DFT results

compound	symmetry	case	method	remark	net moment [μB per atom]
Pt7Ni	No. 225	-3% strain along [111], no Poisson relaxation	mBEEF	doubtful: the cells may be in different spin or electronic states, so their differences needn't come from the stated change	0.25